Relaxed structures from a DFT study of Sn on Si's site at the Si core of the basal 90° Shockley partial in SiC (P63mc)

They can include metastable forms and reference structures, such as a clean host or a free molecule. Learned potentials proposed many of the starting structures, and made any amorphous part.

The defect in the dipole's cell (C448Si447Sn, charge -2), relaxed in r2SCAN:
896
Lattice="19.5304 -20.1947 -1.4829 17.7455 20.1947 1.5496 0 0 12.3107" pbc="T T T"
C 7.015 -2.98 -0.083
Si 5.337 -2.254 -0.098
C 19.113 -17.969 -0.01
Si 20.905 -17.345 -0.019
C 20.988 -15.451 0
C 15.695 -15.425 0.011
Si 17.463 -14.804 0.009
Si 22.778 -14.826 0.002
C 17.502 -12.909 0.023
C 22.817 -12.921 0.024
Si 15.736 -12.28 0.026
Si 21.042 -12.286 0.025
Si 26.39 -12.31 0.044
C 10.429 -10.418 0.029
C 15.736 -10.398 0.038
C 21.052 -10.392 0.039
C 26.401 -10.395 0.048
Si 13.961 -9.783 0.039
Si 19.271 -9.761 0.041
Si 24.62 -9.743 0.045
C 8.648 -7.953 0.006
Si 10.42 -7.361 0.039
C 31.828 -5.323 0.045
Si 6.937 -4.854 -0.031
Si 28.187 -4.562 0.043
C 33.766 -2.815 0.025
C 28.181 -2.595 0.024
Si 31.999 -2.145 0.028
C 13.939 -7.902 0.052
C 19.247 -7.865 0.055
C 24.616 -7.831 0.053
C 29.98 -7.83 0.056
Si 15.694 -7.261 0.058
Si 21.019 -7.23 0.056
Si 26.404 -7.172 0.058
C 10.411 -5.51 0.061
C 15.639 -5.377 0.078
C 20.959 -5.342 0.069
C 26.389 -5.263 0.067
Si 12.137 -4.821 0.081
Si 17.387 -4.728 0.077
Si 22.729 -4.688 0.07
C 12.081 -2.935 0.125
C 17.266 -2.836 0.093
C 22.582 -2.799 0.092
Si 15.475 -2.219 0.11
Si 20.772 -2.184 0.089
Si 26.189 -2.051 0.109
C 15.242 -0.334 0.136
C 20.541 -0.302 0.094
C 25.781 -0.213 0.125
Si 18.751 0.323 0.099
Si 24.017 0.366 0.096
Si 10.319 -2.409 0.153
Si 13.421 0.278 0.188
C 9.895 -0.575 0.449
C 8.309 -0.559 1.101
Si 7.891 -2.392 1.443
C 2.94 -0.318 1.427
Si 4.763 0.293 1.373
C 4.942 2.184 1.437
Si 6.779 2.769 1.441
Si 18.248 -17.335 1.532
C 23.66 -15.47 1.537
C 18.334 -15.441 1.545
Si 20.112 -14.813 1.543
Si 7.768 -7.354 1.539
C 7.781 -5.496 1.522
C 4.444 -2.876 1.453
Si 2.721 -2.214 1.461
C 34.903 -0.292 1.54
C 29.668 -0.186 1.495
Si 36.695 0.332 1.532
Si 31.428 0.38 1.529
C 31.597 2.275 1.549
Si 33.362 2.878 1.55
C 6.822 4.677 1.495
Si 10.432 10.441 1.545
C 15.804 12.308 1.536
C 21.102 12.284 1.536
Si 17.588 12.932 1.532
Si 22.873 12.885 1.536
Si 12.248 12.975 1.536
C 17.652 14.823 1.516
C 22.912 14.763 1.514
Si 14.111 15.486 1.52
Si 19.441 15.452 1.508
C 19.566 17.349 1.48
Si 17.822 17.996 1.489
Si 14.832 -14.782 1.552
C 14.859 -12.895 1.563
C 20.153 -12.913 1.561
C 25.49 -12.944 1.576
Si 13.09 -12.279 1.565
Si 18.383 -12.285 1.564
Si 23.713 -12.292 1.568
C 13.088 -10.408 1.575
C 18.388 -10.395 1.578
C 23.726 -10.389 1.58
Si 11.312 -9.812 1.571
Si 16.612 -9.767 1.58
Si 21.942 -9.752 1.58
Si 27.294 -9.743 1.59
C 11.301 -7.947 1.578
C 16.585 -7.877 1.594
C 21.927 -7.85 1.592
C 27.301 -7.82 1.594
Si 13.052 -7.302 1.593
Si 18.349 -7.244 1.596
Si 23.708 -7.203 1.593
Si 29.084 -7.162 1.591
C 13.016 -5.426 1.616
C 18.287 -5.357 1.612
C 23.662 -5.308 1.603
C 29.1 -5.233 1.585
Si 9.543 -4.92 1.601
Si 14.749 -4.754 1.621
Si 20.047 -4.712 1.611
Si 30.933 -4.653 1.579
Si 25.447 -4.633 1.606
C 14.644 -2.861 1.648
C 19.912 -2.822 1.625
C 31.018 -2.76 1.564
C 25.338 -2.742 1.638
Si 18.112 -2.201 1.633
Si 34.687 -2.184 1.557
Si 23.472 -2.146 1.621
Si 29.218 -2.026 1.555
C 17.898 -0.316 1.642
C 23.177 -0.275 1.634
Si 21.396 0.337 1.628
C 10.507 2.085 1.645
C 15.928 2.202 1.635
C 21.236 2.232 1.612
C 26.427 2.39 1.601
Si 12.3 2.77 1.64
Si 17.693 2.837 1.62
Si 22.983 2.874 1.606
Si 28.166 3.006 1.56
C 12.235 4.673 1.598
C 17.609 4.727 1.596
C 22.914 4.764 1.591
C 28.179 4.867 1.566
Si 8.627 5.289 1.559
Si 14.019 5.332 1.594
Si 19.377 5.365 1.59
Si 24.664 5.427 1.587
Si 29.947 5.442 1.565
C 8.637 7.22 1.553
C 13.991 7.239 1.573
C 19.336 7.259 1.574
C 24.64 7.303 1.577
C 29.955 7.318 1.574
Si 12.205 7.866 1.567
Si 17.559 7.879 1.571
Si 22.869 7.893 1.573
Si 28.179 7.914 1.574
C 12.209 9.777 1.551
C 17.551 9.771 1.555
C 22.856 9.768 1.56
Si 15.778 10.408 1.551
Si 21.09 10.396 1.554
Si 26.398 10.376 1.567
C 9.558 -3.088 1.664
Si 12.864 -2.261 1.673
Si 16.094 0.308 1.664
Si 26.643 0.52 1.683
C 12.57 -0.378 1.754
Si 10.702 0.185 1.887
Si 7.493 0.207 2.75
C 5.624 -0.359 2.883
Si 6.937 -4.854 3.046
C 7.015 -2.98 2.995
Si 5.338 -2.254 2.979
Si 2.081 0.321 2.976
Si 28.805 0.53 3.016
C 7.686 2.106 2.97
C 2.248 2.213 2.997
Si 4.059 2.827 2.985
Si 5.931 5.335 3.036
Si 22.074 15.421 3.045
C 16.914 17.361 3.035
C 19.113 -17.97 3.068
Si 20.905 -17.346 3.058
C 20.988 -15.451 3.078
C 15.694 -15.425 3.088
Si 17.463 -14.804 3.087
Si 22.778 -14.826 3.08
C 17.501 -12.909 3.1
C 22.817 -12.921 3.102
Si 15.735 -12.28 3.104
Si 21.042 -12.286 3.102
Si 26.39 -12.311 3.122
C 10.429 -10.418 3.107
C 15.736 -10.398 3.116
C 21.052 -10.391 3.116
C 26.4 -10.396 3.125
Si 13.961 -9.783 3.116
Si 19.271 -9.76 3.119
Si 24.62 -9.743 3.122
C 8.648 -7.953 3.084
C 13.939 -7.903 3.13
C 19.248 -7.864 3.132
C 24.617 -7.828 3.13
C 29.978 -7.825 3.13
Si 10.42 -7.361 3.116
Si 15.693 -7.261 3.136
Si 21.021 -7.228 3.133
Si 26.403 -7.169 3.132
C 10.411 -5.51 3.138
C 20.962 -5.339 3.145
C 26.387 -5.254 3.137
C 31.823 -5.319 3.118
Si 22.734 -4.686 3.145
Si 28.185 -4.555 3.122
C 33.754 -2.813 3.097
C 28.176 -2.588 3.109
Si 31.98 -2.144 3.097
C 32.268 -0.263 3.072
Si 34.049 0.346 3.078
C 34.216 2.239 3.086
C 23.854 2.261 3.146
C 29.011 2.398 3.091
Si 9.543 2.693 3.137
Si 20.35 2.851 3.149
Si 30.764 2.932 3.091
Si 25.571 2.953 3.139
C 9.528 4.627 3.116
C 14.931 4.711 3.138
C 20.269 4.74 3.131
C 25.542 4.829 3.124
C 30.816 4.815 3.102
Si 11.32 5.298 3.128
Si 16.707 5.354 3.132
Si 22.029 5.38 3.127
Si 27.3 5.456 3.109
C 11.311 7.22 3.107
C 16.67 7.252 3.113
C 21.992 7.269 3.113
C 27.293 7.324 3.112
Si 9.531 7.868 3.093
Si 14.885 7.873 3.109
Si 20.22 7.882 3.11
Si 25.519 7.908 3.113
C 9.539 9.788 3.082
C 14.884 9.771 3.093
C 20.208 9.768 3.095
C 25.511 9.773 3.106
Si 13.107 10.417 3.088
Si 18.44 10.403 3.091
Si 23.739 10.384 3.097
C 13.133 12.326 3.076
C 18.461 12.299 3.074
C 23.74 12.259 3.08
Si 14.925 12.945 3.073
Si 20.237 12.918 3.071
C 14.987 14.838 3.06
C 20.295 14.807 3.051
Si 16.787 15.466 3.053
C 15.639 -5.377 3.155
Si 12.137 -4.821 3.159
Si 17.386 -4.728 3.154
C 12.081 -2.935 3.203
C 17.262 -2.836 3.171
C 22.601 -2.797 3.156
Si 10.319 -2.409 3.231
Si 15.473 -2.22 3.188
Si 20.779 -2.184 3.16
Si 26.207 -2.047 3.153
C 15.241 -0.334 3.213
C 20.545 -0.302 3.167
C 25.785 -0.216 3.207
Si 18.753 0.322 3.174
Si 24.021 0.363 3.175
C 13.238 2.171 3.19
C 18.593 2.217 3.159
Si 15.013 2.818 3.17
Si 13.42 0.278 3.265
C 9.895 -0.575 3.527
C 8.309 -0.559 4.179
C 4.444 -2.876 4.531
Si 7.891 -2.392 4.52
Si 2.721 -2.214 4.539
C 2.94 -0.318 4.505
Si 4.763 0.293 4.451
C 4.942 2.184 4.515
Si 6.779 2.769 4.519
C 18.023 19.892 4.549
Si 18.248 -17.334 4.61
C 23.66 -15.47 4.614
C 18.334 -15.441 4.622
Si 14.832 -14.782 4.63
Si 20.112 -14.813 4.621
C 14.859 -12.895 4.641
C 20.153 -12.913 4.638
Si 13.09 -12.278 4.643
Si 18.383 -12.285 4.641
Si 23.713 -12.292 4.645
Si 11.312 -9.812 4.648
Si 7.768 -7.354 4.617
C 7.781 -5.496 4.6
C 31.017 -2.76 4.641
Si 34.687 -2.184 4.629
Si 29.217 -2.025 4.634
C 34.902 -0.292 4.616
C 29.662 -0.185 4.573
Si 36.694 0.332 4.609
Si 31.425 0.38 4.606
C 31.596 2.275 4.627
Si 33.361 2.878 4.627
Si 28.165 3.004 4.638
C 6.822 4.677 4.573
C 28.179 4.866 4.644
Si 8.627 5.289 4.637
Si 29.947 5.441 4.643
C 8.637 7.22 4.631
Si 12.204 7.866 4.644
Si 17.559 7.879 4.649
Si 22.869 7.892 4.649
C 12.208 9.777 4.628
C 17.552 9.771 4.633
C 22.856 9.767 4.637
Si 10.431 10.443 4.62
Si 15.779 10.407 4.629
Si 21.09 10.396 4.631
Si 26.398 10.376 4.644
C 15.805 12.307 4.613
C 21.102 12.283 4.613
Si 17.588 12.931 4.61
Si 22.873 12.885 4.614
Si 12.247 12.978 4.611
C 17.653 14.823 4.593
C 22.912 14.763 4.592
Si 14.107 15.487 4.595
Si 19.441 15.452 4.586
C 19.568 17.348 4.558
Si 17.824 17.996 4.566
C 25.49 -12.944 4.654
C 13.088 -10.408 4.652
C 18.388 -10.395 4.655
C 23.726 -10.389 4.657
Si 16.612 -9.767 4.657
Si 21.942 -9.753 4.658
Si 27.294 -9.743 4.666
C 11.301 -7.947 4.656
C 16.585 -7.877 4.672
C 21.927 -7.851 4.67
C 27.301 -7.82 4.667
Si 13.052 -7.302 4.67
Si 18.349 -7.244 4.674
Si 23.707 -7.203 4.671
Si 29.084 -7.162 4.667
C 13.016 -5.426 4.693
C 18.287 -5.357 4.689
C 23.662 -5.308 4.68
C 29.1 -5.233 4.661
Si 9.543 -4.92 4.679
Si 14.749 -4.754 4.699
Si 20.047 -4.712 4.687
Si 30.933 -4.653 4.654
Si 25.447 -4.634 4.675
C 9.558 -3.088 4.742
C 14.644 -2.861 4.726
C 19.912 -2.822 4.695
C 25.338 -2.744 4.668
Si 18.112 -2.201 4.707
Si 23.472 -2.146 4.691
C 17.898 -0.316 4.717
C 23.174 -0.275 4.709
Si 16.094 0.308 4.74
Si 21.395 0.337 4.703
C 10.507 2.085 4.722
C 15.928 2.202 4.712
C 21.235 2.232 4.689
C 26.426 2.389 4.678
Si 12.3 2.77 4.718
Si 17.693 2.837 4.696
Si 22.983 2.874 4.683
C 12.235 4.673 4.676
C 17.609 4.727 4.673
C 22.914 4.764 4.666
Si 14.019 5.332 4.672
Si 19.377 5.365 4.667
Si 24.664 5.426 4.66
C 13.991 7.24 4.651
C 19.337 7.259 4.651
C 24.64 7.302 4.652
C 29.955 7.317 4.652
Si 28.179 7.913 4.652
Si 12.864 -2.261 4.751
C 12.57 -0.378 4.832
Si 26.637 0.518 4.77
Si 10.702 0.185 4.965
Si 7.493 0.207 5.828
C 5.624 -0.36 5.96
C 7.686 2.105 6.047
C 19.113 -17.97 6.145
Si 20.905 -17.346 6.136
Si 6.937 -4.854 6.124
C 7.015 -2.98 6.073
Si 5.337 -2.254 6.057
C 32.27 -0.263 6.147
Si 2.08 0.321 6.054
Si 28.8 0.529 6.098
C 2.248 2.213 6.074
Si 4.058 2.827 6.062
Si 5.931 5.335 6.113
Si 14.925 12.945 6.149
Si 20.237 12.918 6.149
C 14.987 14.838 6.134
C 20.295 14.807 6.129
Si 22.074 15.421 6.123
Si 16.787 15.466 6.128
C 16.914 17.361 6.108
C 20.988 -15.451 6.155
C 15.694 -15.425 6.166
Si 17.463 -14.804 6.164
Si 22.778 -14.826 6.157
C 17.501 -12.909 6.178
C 22.817 -12.921 6.179
Si 15.736 -12.28 6.181
Si 21.042 -12.287 6.179
Si 26.39 -12.31 6.199
C 10.429 -10.418 6.184
C 15.736 -10.398 6.193
C 21.052 -10.392 6.193
C 26.401 -10.395 6.203
Si 13.961 -9.783 6.194
Si 19.271 -9.761 6.196
Si 24.62 -9.744 6.199
C 8.648 -7.953 6.161
C 13.939 -7.902 6.207
C 19.246 -7.866 6.21
C 24.616 -7.831 6.207
C 29.98 -7.83 6.203
Si 10.42 -7.361 6.194
Si 15.694 -7.261 6.213
Si 21.019 -7.23 6.211
Si 26.404 -7.173 6.205
C 10.411 -5.51 6.216
C 15.639 -5.377 6.233
C 20.958 -5.342 6.222
C 26.389 -5.264 6.206
C 31.828 -5.323 6.191
Si 12.137 -4.821 6.236
Si 17.387 -4.728 6.232
Si 22.728 -4.689 6.22
Si 28.186 -4.562 6.2
C 17.266 -2.836 6.248
C 22.582 -2.8 6.22
C 33.765 -2.815 6.169
C 28.18 -2.594 6.194
Si 20.772 -2.184 6.231
Si 26.189 -2.053 6.196
Si 31.998 -2.146 6.165
C 20.54 -0.302 6.241
Si 34.05 0.347 6.155
C 18.591 2.217 6.236
C 34.216 2.24 6.164
C 23.852 2.266 6.225
C 29.011 2.397 6.169
Si 9.543 2.693 6.214
Si 15.014 2.818 6.248
Si 20.348 2.851 6.225
Si 30.763 2.932 6.169
Si 25.568 2.966 6.211
C 9.528 4.627 6.194
C 14.931 4.711 6.216
C 20.269 4.74 6.208
C 25.54 4.837 6.198
C 30.816 4.815 6.18
Si 11.32 5.298 6.206
Si 16.707 5.353 6.209
Si 22.028 5.383 6.202
Si 27.301 5.457 6.187
C 11.311 7.22 6.185
C 16.67 7.252 6.19
C 21.992 7.271 6.189
C 27.294 7.325 6.19
Si 9.531 7.868 6.17
Si 14.885 7.873 6.187
Si 20.22 7.883 6.187
Si 25.519 7.907 6.19
C 9.539 9.787 6.158
C 14.884 9.771 6.17
C 20.207 9.768 6.173
C 25.511 9.772 6.183
Si 13.107 10.417 6.164
Si 18.44 10.403 6.169
Si 23.739 10.383 6.174
C 13.133 12.325 6.151
C 18.461 12.299 6.151
C 23.74 12.259 6.158
C 12.081 -2.935 6.281
Si 10.319 -2.409 6.308
Si 15.475 -2.219 6.265
C 15.242 -0.334 6.291
C 25.772 -0.215 6.287
Si 13.421 0.278 6.343
Si 18.75 0.323 6.25
Si 24.013 0.366 6.253
C 13.239 2.171 6.268
C 9.895 -0.575 6.605
C 8.309 -0.559 7.257
Si 4.763 0.293 7.529
C 4.444 -2.876 7.609
C 25.253 -2.8 7.631
Si 7.891 -2.393 7.598
Si 2.721 -2.214 7.617
C 2.94 -0.318 7.582
C 4.942 2.184 7.592
Si 6.779 2.769 7.596
C 19.566 17.348 7.635
Si 17.822 17.996 7.643
C 18.021 19.891 7.627
Si 18.248 -17.335 7.687
C 23.66 -15.47 7.692
C 18.334 -15.441 7.7
Si 14.832 -14.783 7.707
Si 20.112 -14.813 7.698
C 14.859 -12.896 7.718
C 20.153 -12.914 7.715
C 25.49 -12.944 7.731
Si 13.091 -12.277 7.72
Si 18.383 -12.285 7.719
Si 23.713 -12.292 7.723
C 13.088 -10.407 7.73
C 18.388 -10.395 7.732
C 23.726 -10.388 7.735
Si 11.312 -9.812 7.726
Si 16.612 -9.767 7.735
Si 21.94 -9.756 7.735
Si 27.293 -9.741 7.745
C 11.301 -7.947 7.734
C 16.585 -7.877 7.749
C 21.922 -7.856 7.747
C 27.3 -7.816 7.747
Si 7.768 -7.354 7.694
Si 13.052 -7.301 7.748
Si 23.701 -7.212 7.748
Si 29.089 -7.172 7.74
C 7.781 -5.496 7.678
C 29.113 -5.253 7.728
Si 25.428 -4.655 7.732
Si 30.945 -4.659 7.727
C 31.056 -2.768 7.703
Si 34.686 -2.184 7.707
Si 29.282 -2.039 7.693
C 34.902 -0.292 7.693
C 29.668 -0.19 7.651
Si 36.694 0.332 7.686
Si 31.427 0.38 7.684
C 31.596 2.274 7.705
C 26.426 2.421 7.745
Si 33.361 2.878 7.705
Si 28.167 3.011 7.714
C 6.822 4.677 7.65
C 22.912 4.771 7.742
C 28.181 4.871 7.722
Si 8.627 5.289 7.715
Si 14.019 5.332 7.75
Si 19.377 5.365 7.745
Si 24.664 5.427 7.739
Si 29.948 5.444 7.721
C 8.637 7.22 7.708
C 13.992 7.239 7.729
C 19.337 7.259 7.729
C 24.64 7.303 7.73
C 29.956 7.319 7.73
Si 12.205 7.866 7.722
Si 17.559 7.879 7.727
Si 22.869 7.892 7.727
Si 28.179 7.914 7.73
C 12.209 9.776 7.705
C 17.551 9.771 7.71
C 22.856 9.767 7.715
Si 10.432 10.44 7.696
Si 15.778 10.408 7.706
Si 21.09 10.396 7.709
Si 26.398 10.375 7.722
C 15.805 12.308 7.69
C 21.102 12.283 7.691
Si 17.588 12.932 7.687
Si 22.873 12.885 7.692
Si 12.248 12.975 7.686
C 17.652 14.823 7.67
C 22.912 14.763 7.67
Si 14.111 15.486 7.67
Si 19.441 15.452 7.663
Si 18.349 -7.244 7.751
C 13.016 -5.426 7.771
C 18.288 -5.357 7.767
C 23.65 -5.326 7.757
Si 9.543 -4.92 7.756
Si 14.749 -4.754 7.776
Si 20.048 -4.712 7.765
C 9.558 -3.088 7.819
C 14.645 -2.861 7.804
C 19.919 -2.821 7.776
Si 12.864 -2.261 7.829
Si 18.116 -2.201 7.786
Si 23.45 -2.153 7.752
C 17.899 -0.316 7.795
C 23.162 -0.277 7.784
Si 16.095 0.308 7.819
Si 21.387 0.337 7.778
Si 26.624 0.561 7.831
C 10.507 2.085 7.8
C 15.928 2.202 7.79
C 21.231 2.233 7.765
Si 12.3 2.77 7.795
Si 17.694 2.837 7.774
Si 22.975 2.885 7.757
C 12.235 4.673 7.753
C 17.609 4.727 7.751
C 12.571 -0.378 7.91
Si 10.703 0.185 8.043
Si 7.493 0.207 8.905
C 5.624 -0.36 9.038
Si 5.337 -2.254 9.135
Si 2.08 0.321 9.131
C 7.686 2.106 9.125
Si 4.058 2.827 9.14
C 19.113 -17.97 9.223
Si 20.905 -17.345 9.214
C 20.988 -15.451 9.233
C 15.695 -15.425 9.244
Si 17.463 -14.804 9.242
Si 22.778 -14.826 9.235
C 8.648 -7.953 9.239
Si 6.937 -4.854 9.202
C 7.014 -2.98 9.15
C 32.27 -0.264 9.227
Si 34.05 0.346 9.233
Si 28.796 0.518 9.182
C 2.248 2.213 9.152
C 34.216 2.239 9.241
C 29.006 2.393 9.247
Si 30.761 2.929 9.247
Si 5.931 5.335 9.191
Si 9.531 7.869 9.248
C 9.539 9.789 9.236
C 14.884 9.771 9.248
Si 13.107 10.417 9.242
Si 18.44 10.403 9.246
C 13.132 12.326 9.229
C 18.46 12.299 9.229
C 23.74 12.259 9.235
Si 14.924 12.945 9.227
Si 20.237 12.918 9.226
C 14.987 14.838 9.212
C 20.294 14.807 9.206
Si 22.074 15.421 9.2
Si 16.786 15.466 9.206
C 16.913 17.362 9.187
C 17.502 -12.909 9.256
C 22.817 -12.921 9.257
Si 15.736 -12.28 9.259
Si 21.042 -12.287 9.257
Si 26.39 -12.31 9.277
C 10.429 -10.418 9.262
C 15.736 -10.398 9.271
C 21.051 -10.394 9.271
C 26.401 -10.395 9.281
Si 13.962 -9.783 9.272
Si 19.271 -9.761 9.274
Si 24.621 -9.743 9.277
C 13.939 -7.902 9.285
C 19.246 -7.866 9.288
C 24.617 -7.828 9.286
C 29.979 -7.828 9.285
Si 10.42 -7.361 9.272
Si 15.694 -7.261 9.291
Si 21.019 -7.231 9.289
Si 26.403 -7.16 9.287
C 10.411 -5.51 9.294
C 15.64 -5.377 9.31
C 20.96 -5.341 9.301
C 31.827 -5.321 9.273
C 26.389 -5.23 9.292
Si 12.138 -4.821 9.314
Si 17.388 -4.728 9.309
Si 22.733 -4.693 9.3
Si 28.235 -4.595 9.276
C 17.267 -2.836 9.326
C 22.606 -2.802 9.311
C 33.764 -2.815 9.252
C 28.401 -2.673 9.26
Si 15.476 -2.219 9.343
Si 20.782 -2.184 9.315
Si 31.996 -2.146 9.251
Sn 26.316 -2.041 9.308
C 20.543 -0.302 9.323
Si 18.752 0.322 9.33
Si 23.967 0.403 9.33
C 13.239 2.171 9.346
C 18.592 2.217 9.315
C 23.832 2.291 9.301
Si 9.543 2.693 9.292
Si 15.014 2.818 9.325
Si 20.349 2.851 9.305
Si 25.565 2.96 9.295
C 9.528 4.627 9.271
C 14.932 4.71 9.294
C 20.269 4.74 9.287
C 25.54 4.835 9.28
C 30.816 4.814 9.258
Si 11.32 5.298 9.283
Si 16.708 5.353 9.287
Si 22.029 5.383 9.282
Si 27.3 5.459 9.264
C 11.311 7.221 9.262
C 16.67 7.252 9.268
C 21.993 7.271 9.268
C 27.293 7.326 9.267
Si 14.885 7.873 9.265
Si 20.22 7.883 9.266
Si 25.519 7.907 9.268
C 20.207 9.768 9.251
C 25.511 9.773 9.261
Si 23.739 10.383 9.252
C 12.081 -2.935 9.358
Si 10.32 -2.409 9.386
C 15.243 -0.334 9.368
C 25.731 -0.022 9.364
Si 13.421 0.278 9.421
C 9.895 -0.575 9.682
C 8.309 -0.559 10.334
Si 4.763 0.293 10.606
C 4.444 -2.876 10.686
Si 7.891 -2.393 10.676
Si 2.72 -2.214 10.694
C 2.94 -0.318 10.66
C 29.675 -0.191 10.736
C 4.942 2.184 10.67
Si 6.779 2.769 10.674
C 6.822 4.677 10.728
C 17.652 14.823 10.748
C 22.911 14.763 10.747
Si 19.44 15.452 10.741
C 19.566 17.348 10.713
Si 17.822 17.996 10.721
C 18.021 19.891 10.704
Si 18.249 -17.334 10.765
C 23.66 -15.47 10.769
C 18.334 -15.441 10.778
Si 14.833 -14.781 10.785
Si 20.112 -14.813 10.776
C 14.859 -12.895 10.796
C 20.153 -12.914 10.794
C 25.49 -12.944 10.809
Si 13.091 -12.278 10.798
Si 18.383 -12.285 10.797
Si 23.714 -12.292 10.8
C 13.088 -10.407 10.808
C 18.388 -10.395 10.81
C 23.726 -10.388 10.812
Si 11.312 -9.812 10.804
Si 16.612 -9.767 10.813
Si 21.94 -9.755 10.813
Si 27.293 -9.741 10.822
C 11.301 -7.947 10.811
C 16.585 -7.877 10.827
C 21.923 -7.856 10.825
C 27.3 -7.815 10.825
Si 7.768 -7.354 10.772
Si 13.052 -7.301 10.826
Si 18.349 -7.244 10.829
Si 23.702 -7.211 10.827
Si 29.089 -7.171 10.828
C 7.781 -5.496 10.755
C 13.016 -5.426 10.849
C 18.288 -5.357 10.845
C 23.651 -5.325 10.837
C 29.113 -5.252 10.827
Si 9.543 -4.92 10.834
Si 20.048 -4.712 10.843
Si 30.946 -4.659 10.816
C 31.058 -2.768 10.812
Si 34.687 -2.184 10.789
Si 29.285 -2.038 10.808
C 34.903 -0.292 10.772
Si 36.695 0.332 10.764
Si 31.431 0.379 10.765
C 21.231 2.233 10.847
C 31.598 2.274 10.782
C 26.427 2.425 10.846
Si 22.975 2.885 10.843
Si 33.362 2.878 10.782
Si 28.167 3.014 10.796
C 12.235 4.673 10.831
C 17.609 4.727 10.829
C 22.912 4.771 10.826
C 28.182 4.873 10.799
Si 8.627 5.29 10.792
Si 14.019 5.332 10.827
Si 19.377 5.365 10.823
Si 24.664 5.427 10.819
Si 29.949 5.444 10.799
C 8.637 7.221 10.786
C 13.991 7.239 10.806
C 19.337 7.259 10.807
C 24.64 7.303 10.809
C 29.956 7.32 10.807
Si 12.205 7.866 10.799
Si 17.559 7.879 10.804
Si 22.869 7.892 10.806
Si 28.179 7.914 10.807
C 12.209 9.777 10.783
C 17.551 9.771 10.788
C 22.856 9.767 10.793
Si 10.432 10.441 10.776
Si 15.778 10.408 10.784
Si 21.09 10.396 10.787
Si 26.398 10.376 10.8
C 15.804 12.308 10.768
C 21.101 12.284 10.769
Si 17.587 12.932 10.765
Si 22.873 12.885 10.769
Si 12.248 12.976 10.767
Si 14.111 15.486 10.75
Si 14.749 -4.754 10.854
Si 25.428 -4.652 10.861
C 9.558 -3.088 10.897
C 14.645 -2.861 10.881
C 19.919 -2.821 10.855
Si 12.864 -2.261 10.906
Si 18.116 -2.201 10.864
Si 23.449 -2.152 10.872
C 17.899 -0.316 10.874
C 23.162 -0.276 10.871
Si 16.095 0.308 10.897
Si 21.388 0.337 10.865
Si 26.632 0.563 10.921
C 10.507 2.085 10.878
C 15.928 2.202 10.868
Si 12.3 2.77 10.873
Si 17.694 2.837 10.852
C 25.251 -2.796 10.985
C 12.571 -0.378 10.988
Si 10.703 0.185 11.12
Si 7.493 0.207 11.983
C 5.624 -0.36 12.116
Si 2.08 0.321 12.209
C 7.686 2.106 12.203
C 2.248 2.213 12.23
Si 4.058 2.827 12.218
C 32.275 -0.263 12.307
Si 34.052 0.347 12.312
Si 28.805 0.532 12.255
C 34.217 2.24 12.319
C 29.014 2.401 12.324
Si 30.765 2.933 12.324
C 9.527 4.627 12.349
C 30.817 4.816 12.335
Si 5.932 5.335 12.269
Si 27.301 5.459 12.342
C 11.311 7.221 12.34
C 16.67 7.252 12.346
C 21.992 7.271 12.348
C 27.294 7.326 12.345
Si 9.531 7.869 12.326
Si 14.885 7.873 12.342
Si 20.219 7.883 12.344
Si 25.519 7.907 12.346
C 9.539 9.789 12.315
C 14.884 9.771 12.326
C 20.207 9.768 12.328
C 25.511 9.772 12.339
Si 13.107 10.418 12.321
Si 18.439 10.404 12.324
Si 23.739 10.383 12.33
C 13.132 12.326 12.308
C 18.46 12.299 12.307
C 23.74 12.259 12.313
Si 14.924 12.945 12.305
Si 20.237 12.918 12.304
C 14.987 14.838 12.292
C 20.294 14.807 12.284
Si 22.074 15.421 12.278
Si 16.786 15.466 12.285
C 16.913 17.361 12.266
C 13.239 2.171 12.423
C 18.591 2.217 12.394
C 23.853 2.266 12.378
Si 9.543 2.693 12.37
Si 15.014 2.818 12.403
Si 20.348 2.851 12.384
Si 25.568 2.967 12.378
C 14.931 4.711 12.371
C 20.269 4.741 12.366
C 25.54 4.838 12.362
Si 11.319 5.298 12.361
Si 16.707 5.353 12.365
Si 22.028 5.383 12.362
C 18.022 19.892 13.783
